Calculations on trigonal Au3CuBi2In2Sn in P3m1 with PBE+D3(BJ) yield a density of states within about 0.4 eV of the Fermi level of 0.380 states/eV per atom. With GGA-PBE, we obtain for silicon-site aluminum (site 1 of 3) in rhombohedral GeSi7 in R3 (-1.5% biaxial strain in the (0001) plane (cubic {111}), 1 in 28 substituted) a density of states within about 0.4 eV of the Fermi level of 0.137 states/eV per atom. With GGA-PBE, we obtain for tetragonal InBAs2 in P-4m2 a density of states within about 0.4 eV of the Fermi level of 0.095 states/eV per atom. With DFT-LDA, we obtain for Sb substituting for Cu (3-fold site) in covellite CuS in P63/mmc (5.56% Sb) (remark: doubtful: the cell's symmetry or starting geometry may have kept it from a lower structure) a density of states within about 0.4 eV of the Fermi level of 0.289 states/eV per atom. With GGA-PBE, we obtain for germanium-site aluminum in tetragonal lanthanum copper germanide LaCu2Ge2 in I4/mmm (25% Al doping) a density of states within about 0.4 eV of the Fermi level of 0.356 states/eV per atom. With RPBE, we obtain for a 2D slab of TaRhTe3S (remark: doubtful) a density of states within about 0.4 eV of the Fermi level of 0.227 states/eV per atom. Calculations on the neutral nitrogen vacancy (next to 5 Ti and 1 Zr) in tetragonal zirconium titanium nitride ZrTi2N3 in I4/mmm (30-atom supercell) with BLYP yield a density of states within about 0.4 eV of the Fermi level of 0.445 states/eV per atom. Calculations on monoclinic titanium tin nitride Ti5SnN6 in C2/m with r²SCAN yield a density of states within about 0.4 eV of the Fermi level of 0.447 states/eV per atom. Calculations on CoPtNi2Si4 in Pm with DFT-LDA yield a density of states within about 0.4 eV of the Fermi level of 0.297 states/eV per atom. With DFT-LDA, we obtain for neutral hydrogen in an interstitial position in hexagonal TaB2 (+0.75% biaxial strain in the (0001) plane, 24-atom supercell) a density of states within about 0.4 eV of the Fermi level of 0.316 states/eV per atom. With GGA-PBE, we obtain for phosphorus-site oxygen in rhombohedral calcium phosphide Ca2P in R-3m (-1% equibiaxial strain parallel to (0001), O doping level 25%) a density of states within about 0.4 eV of the Fermi level of 0.485 states/eV per atom. Calculations on a neutral platinum-on-palladium antisite defect in L10 PdPt in P4/mmm (32-atom supercell) with optB86b-vdW (remark: doubtful) yield a density of states within about 0.4 eV of the Fermi level of 1.548 states/eV per atom. With r2SCAN+D3(BJ), we obtain for antimony-site selenium (next to 3 Al and 1 Ga) in trigonal Ga3AlAsSb3 in P3m1 (16.7% Se doping) a density of states within about 0.4 eV of the Fermi level of 0.128 states/eV per atom. Calculations on tetragonal Cu-Al compound Cu15Al4 in P4/mmm with PBE+D3(BJ) yield a density of states within about 0.4 eV of the Fermi level of 0.300 states/eV per atom. With optB88-vdW, we obtain for a neutral Mo vacancy in NbMoS2Se2 in P-6m2 (24-atom cell) a density of states within about 0.4 eV of the Fermi level of 0.686 states/eV per atom. Calculations on ZrMoN2 in P-6m2 with GGA-PBEsol yield a density of states within about 0.4 eV of the Fermi level of 0.411 states/eV per atom. Calculations on the neutral molybdenum vacancy (site 1 of 2) in hexagonal molybdenum nitride MoN in P63/mmc (-0.8% biaxial strain in the (0001) plane, 32-atom supercell) with DFT-LDA yield a density of states within about 0.4 eV of the Fermi level of 0.372 states/eV per atom. Calculations on selenium-site phosphorus in cubic nickel selenide NiSe2 in Pa-3 (substitution level 1/16) with GGA-PBE yield a density of states within about 0.4 eV of the Fermi level of 0.600 states/eV per atom. Calculations on orthorhombic vanadium niobium oxide VNbO4 in Imm2 with GGA-PBEsol yield a density of states within about 0.4 eV of the Fermi level of 0.310 states/eV per atom, a spin polarisation near the Fermi level of 65.64 % and a largest spin moment on one atom of 1.538 μB. Calculations on B substituting for C in Zr2CN in R-3m (25% B) with r²SCAN yield a density of states within about 0.4 eV of the Fermi level of 0.228 states/eV per atom. Calculations on monoclinic hafnium zirconium nitride Hf6ZrN7 in C2/m with GGA-PBE yield a density of states within about 0.4 eV of the Fermi level of 0.315 states/eV per atom. Calculations on cesium-site barium in tetragonal cesium silver fluoride CsAgF3 in I4/mcm (substitution level 1/6) with GGA-PBEsol yield a density of states within about 0.4 eV of the Fermi level of 0.282 states/eV per atom. With GGA-PBEsol, we obtain for a neutral Nb interstitial in Nb in Im-3m (32-atom cell) a density of states within about 0.4 eV of the Fermi level of 1.075 states/eV per atom. With GGA-PBE, we obtain for rhodium-site iridium in B2 YRh (25% Ir doping) (remark: doubtful: the k-mesh, or the interpolation on it, may be too coarse) a density of states within about 0.4 eV of the Fermi level of 0.481 states/eV per atom. With GGA-PBE, we obtain for In substituting for Na in NaAg2 in Fd-3m (1 in 8) a density of states within about 0.4 eV of the Fermi level of 0.314 states/eV per atom. With PBE+D3(BJ), we obtain for Sb substituting for Se in TaWS2Se2 in P-6m2 (1 in 8) (remark: doubtful) a density of states within about 0.4 eV of the Fermi level of 0.493 states/eV per atom. With GGA-PBE, we obtain for C11b Cr2Al in I4/mmm a density of states within about 0.4 eV of the Fermi level of 0.756 states/eV per atom. Calculations on Sb substituting for Nb (next to 3 S and 3 Se) in Nb2Mo2SSe7 in P3m1 (25% Sb) with PBE+D3(BJ) yield a density of states within about 0.4 eV of the Fermi level of 0.354 states/eV per atom. With GGA-PBEsol, we obtain for calcium-site strontium in hexagonal Ca-Pd compound CaPd5 in P6/mmm (substitution level 1/6) a density of states within about 0.4 eV of the Fermi level of 0.821 states/eV per atom. With GGA-PBE, we obtain for a neutral bismuth vacancy in rhombohedral Bi in R-3m (32-atom supercell) a density of states within about 0.4 eV of the Fermi level of 0.390 states/eV per atom. With r²SCAN, we obtain for trigonal Al2B2P3N in P3m1 a density of states within about 0.4 eV of the Fermi level of 0.058 states/eV per atom. Calculations on fcc Ti with GGA-PBE yield a density of states within about 0.4 eV of the Fermi level of 1.619 states/eV per atom.